At the HISS level, an N-vacancy defect near the interface of pseudomorphically strained Al0.25Ga0.75N on GaN(0001) (0.9 Å into the GaN from interface 2, the N face, (000-1), of GaN against Al0.25Ga0.75N, at a site bonded to 1 Al + 3 Ga, Fermi level at the VBM of GaN, against N2 molecules) (remark: one site in one model; not checked against measurements) shows a formation energy (charge +3) of -0.45 eV, a formation energy (charge +2) of 0.58 eV, a formation energy (charge +1) of 1.45 eV, a formation energy (charge 0) of 5.14 eV and a formation energy (charge -1) of 8.99 eV.